Calculated properties

H2Cd2SO6 in C2/c by PBEsol => calculated maximum bandgap in the neighbourhood of the Fermi energy 2.723 eV, calculated energy gap between occupied and unoccupied states 2.723 eV
Co6Ti2B in Fm-3m, Pd incorporated on the Co sublattice, 1 out of 24 by PBEsol => substitutional energy 0.2 eV
CdLiPSe4 in I-4 by PBEsol => compression modulus 22 GPa
AlInPSb in P3m1, (11-20)-oriented surface, film 6.4 angstroms in thickness by HSE06@PBE => calculated E_gap 1.4 eV
SnInAu in P42/mmc by r2SCAN-L => electronic DOS in a window of about ±0.4 eV centered on the Fermi energy 0.368 states/eV per atom
Mn2MoB4 in Immm, neutral vacancy on the B sublattice (9-fold site), simulation box of 35 atoms by r2SCAN => maximum change in position of a host atom 0.067 Å
In6Mg5Sr, (010) slab, ~7 Å thick ({110} of the parent tetragonal lattice), outermost In replaced by Ga by PBEsol (remark: doubtful) => electronic DOS in a window of about ±0.2 eV centered on the Fermi energy 0.497 states/eV per atom
Ag5HfMg4 in P4/mmm, (101)-oriented surface, film 12.5 angstroms in thickness by PBEsol => electronic DOS in a window of about ±0.2 eV centered on the Fermi energy 0.462 states/eV per atom
SrMg2Pt in Cmcm by r2SCAN => atomic volume 25 Å³ per atom
Mn2HfMg3N6 in C2/m by SevenNet-l3i5 (machine-learned potential) (remark: not the ground state) => atomic volume 10 Å³ per atom
AgPt2Te3 in P-3m1, (0001)-oriented surface, film 5.2 angstroms in thickness by r2SCAN => ionization energy 4.8 eV
Mg2YPd in Cmcm by PET-OMat-S (machine-learned potential) (remark: without LO-TO splitting) => highest Γ-point phonon frequency 248 cm^-1
InHfMg2 in P4/mmm, Zr incorporated on the Hf sublattice, 1 out of 8 by SevenNet-0 (machine-learned potential) => substitutional energy -0.4 eV
ZrNa2Se3 in C2/m, Ca incorporated on the Na sublattice (site 1 of 3), 1 out of 12 by WC (remark: doubtful: it includes the strain energy of another functional's geometry) => substitutional energy -1.2 eV
Ta3Ba4LiO12 in Im-3m, neutral vacancy on the Ta sublattice, simulation box of 40 atoms by LDA => net spin magnetization integrated over the cell 5 Bohr magnetons, highest spin magnetic moment among all atomic sites 0.794 Bohr magnetons
RhRu3 in Imm2, (100)-oriented surface, film 5.4 angstroms in thickness by HSEsol (remark: doubtful: it includes the strain energy of another functional's geometry) => γ_surf 3.7 J/m²
Au3Ag2Bi3 in P63/mcm, neutral Ag-on-Au antisite, 32-atom cell, from the pure elements by r2SCAN (remark: doubtful: the cells may differ in a second way, such as a distortion that only some of them made, so their differences needn't come from the stated change) => formation energy 0.1 eV
W2Ta5CN6 in P3m1 by HSE06 => ΔE_f -0.8 eV/atom
Ga3ZnAg4Ca2 in C222, Ge incorporated on the Ga sublattice (4-fold site), 1 out of 9 by LDA (remark: doubtful: it includes the strain energy of another functional's geometry) => substitutional energy 0.2 eV
ScYN2 in I41/amd, (001)-oriented surface, film 7.0 angstroms in thickness by HSE06 => calculated E_gap 1.3 eV
CaS2O6 in R3 by r2SCAN+D3(BJ) => ΔE_f -1.9 eV/atom
ZrBaO3 in I4/mcm by r2SCAN => compression modulus 159 GPa
Na2ScAgF6 in R3, H substituting for F (4-fold site), 1 in 24 by HSE06 => unit-cell parameter a 5.760 Å, lattice parameter c 15.38 Å, mean dopant–neighbour distance over the 4 closest atoms 2.170 Å, relative change in volume per atom 0.192 %
Ca3Nb3Ir6AlZn2 in F222 by PBEsol => electronic DOS in a window of about ±0.4 eV centered on the Fermi energy 0.602 states/eV per atom, mixing energy relative to CaNbIr2Al and CaNbIr2Zn in the I-4m2 structure -5.511 meV atom⁻¹